With r2SCAN, we obtain for Mn₃Co₂₀B₆ (Fm3̄m) an energy of formation of -0.13 eV/atom.
Calculations on the (110) surface of SrCd (Pm-3m) with r2SCAN (remark: on (110), next to Sr) yield a barrier to splitting gaseous H2 in r2SCAN of 0.091 eV and a transition-state energy for splitting H2 in r2SCAN of 0.09 eV.
Calculations on LiPd5Cu2 (I4/mmm) with r2SCAN yield a volume of 13.8 Å³/atom.
Calculations on Pd₄SnAs (Pnma) with r2SCAN yield a volume of 16.2 Å³/atom.
Calculations on Ta₃Cr₈Al (P3m1) with r2SCAN yield an elongation of the equilibrium shape of 1, a flatness of the equilibrium shape of 1.034, a share of the equilibrium shape on its main form of face of 21 %, a mean surface energy of the equilibrium shape of 3.27 J/m², a formation energy of a 5 nm particle of 0.407 eV per atom and a sphericity of the equilibrium shape of 0.98.
As measured, PrSF (P4/nmm) has an optical gap of 2.6 eV (tetragonal, PbFCl type, diffuse reflectance). With r²SCAN+rVV10, we obtain for PrSF (P4/nmm) (remark: 4f levels left out) a computed band gap of 1.63 eV.
With r2SCAN, we obtain for Nd₂Ga₂Sb (R3̄m) an energy of formation of -1.02 eV/atom.
With r2SCAN, we obtain for ThCu4Au (F-43m) (face: (1 1 0)) a surface energy of the lowest termination of (110) of 1.46 J/m².
Calculations on the (100) surface of Hf6Co7Al16 (Fm-3m) with r²SCAN+rVV10 yield a surface energy of 2.40 J/m2.
With r2SCAN, we obtain for Ca₂Mg₂Zn₁₅ (R3̄m) a bulk modulus of 72 GPa.
Calculations on FeGaAl (Pmmm) with r2SCAN yield a spin polarisation of the current, negative for the minority spin of 0.00 %, a lowest plasma frequency of any direction of 1.32 eV, a highest plasma frequency of any direction of 2.16 eV, a resistivity times mean free path of 76.4 10⁻¹⁶ Ω m², a resistivity times mean free path, along the best axis of 61.3 10⁻¹⁶ Ω m² and a resistivity times mean free path, along the worst axis of 116.7 10⁻¹⁶ Ω m².
Calculations on the (111) Zr₆Cu₇Zn₁₆ surface (Fm3̄m) with r2SCAN (remark: on the ZrZn side of (111), next to Zr) yield a barrier to splitting adsorbed NH3 in r2SCAN of 0.68 eV, a transition-state energy for splitting NH3 in r2SCAN of -0.564 eV and an energy of NH3's fragments side by side in r2SCAN of -2.28 eV.
Calculations on SrGeO₄H₂ (I4̄2d) with r2SCAN yield an energy of formation of -1.97 eV/atom.
With RPBE, we obtain for the (010) TaNiTe₂ surface (Pmna) an adsorption energy of OOH by RPBE of 4.73 eV.
With band alignment in G0W0 (on r²SCAN's bands), we obtain for a (001)-oriented surface of dibarium titanate (Ba₂TiO₄) (P2₁/c) (remark: about 1.0 eV more on a face of like energy) an ionisation energy by G0W0 at the most stable face of 5.58 eV and an electron affinity by G0W0 of -0.87 eV.
With r²SCANh, we obtain for ScGa₃₅N₃₆ (P3m1) a volume of 11.4 Å³/atom.
With RPBE, we obtain for the (105) surface of In3SbTe2 (Immm) a surface energy of 0.15 J/m2.
With a search for surface states (r²SCAN), we obtain for ZnGa₃ON₃ (P1) (remark: may differ on a face or cut of like energy) a computed reach of empty surface states into the gap of 0.00 eV, a computed reach of filled surface states into the gap of 0.24 eV and a computed part of the gap that surface states fill of 0.24 eV.
When InP (phase not stated) is measured, the ionisation energy is 5.69 eV (photothreshold). With r²SCAN+rVV10, we obtain for the (101̄0) WZ indium monophosphide surface an ionization energy of 5.36 eV.
Calculations on the (101) Pd₆B surface (C2/c) with RPBE yield a work function of 4.86 eV.
With r²SCAN+rVV10, we obtain for Cu₂CdGeTe₂Se₂ (Fmm2) a net moment of 0.00 μB/atom.
With r²SCAN+rVV10, we obtain for Hf₂PSe₂ (R3̄m) a density of 8.28 g/cm³, an energy above competing phases of 14 meV/atom, a cohesive energy of 5.96 eV/atom and a states at Fermi level of 0.25 per eV per atom.
With r2SCAN, we obtain for the (111) ZrNbN surface (P4/nmm) a work function of 2.98 eV.
Calculations on a neutral N vacancy defect (Vac_N) in ZrTi₄N (C2/c) (N-rich) with r2SCAN yield a defect formation energy of 4.35 eV.
With the study of a defect in HSE06 (with r²SCAN's lattice and size correction), we obtain for vanadium substituting for Mg in Mg₆Se₅S (C2/m) a defect's donor level by HSE06, below the conduction-band bottom of 1.91 eV and a defect's deepest level by HSE06, from the nearer band edge of 0.87 eV.
With r²SCAN+rVV10, we obtain for ordered Cd₀.₅Zn₀.₅Se (I4̄2d) an elongation of the equilibrium shape of 1, a flatness of the equilibrium shape of 1, a share of the equilibrium shape on its main form of face of 65 %, a mean surface energy of the equilibrium shape of 0.513 J/m², a formation energy of a 5 nm particle of -0.667 eV per atom and a sphericity of the equilibrium shape of 0.91.
Calculations on InSbTe₃ (Pnma) with G0W0 with spin-orbit coupling yield a computed band gap of 0.81 eV.
Calculations on Sn7SiO8(SO4)8 (P-1) with r²SCANh yield a computed band gap with spin-orbit coupling of 4.90 eV, a density of 4.12 g/cm³ and an energy above competing phases of 46 meV/atom.
With r2SCAN, we obtain for the (131) Zr₃NiN surface (Cmcm) (non-spin-polarized) a surface energy of 2.06 J/m2.
With r2SCAN, we obtain for the (100) Cu₂ZnGeTe₃S surface (Cm) a surface energy of 0.39 J/m2.
With r2SCAN, we obtain for Cu₂MnSiTe₄ (I4̄2m) a bulk modulus of 54 GPa.
Calculations on NaCu7P16 (P1) with r2SCAN yield a net moment of 0.00 μB/atom.